Calculated properties

MnTlAl2 (I4/mmm) was studied in HSE06 (remark: not the ground state), where its net magnetic moment equals 1.00 μB/atom.

Within HSE06, Mg2LiNi (P4/mmm) (lattice parameters set to Mg2PdNi values) is found to have a net magnetic moment of 0.04 μB/atom.